Computed values

We ran r²SCAN+rVV10 on a neutral S atom on Si's site in clean Si(001)-2×1, with its top two layers of Ge (2.36 nm² cell) (remark: includes a rearrangement of the surface; the dopant has lost some of that site's bonds) and found that its mean length of the S atom's bonds to the host (in the sixth atomic layer) is 2.33 Å.
We ran r²SCAN+rVV10 on a neutral S atom on P's site in unpassivated clean GaP(110) surface (periodic surface cell, 1.25 nm²) and found that its mean length of the S atom's bonds to the host (in the top atomic layer) is 2.37 Å, its mean length of the S atom's bonds to the host (in the second atomic layer) is 2.43 Å, its mean length of the S atom's bonds to the host (in the third atomic layer) is 2.46 Å, its mean length of the S atom's bonds to the host (in the fourth atomic layer) is 2.45 Å and its mean length of the S atom's bonds to the host (in the sixth atomic layer) is 2.44 Å.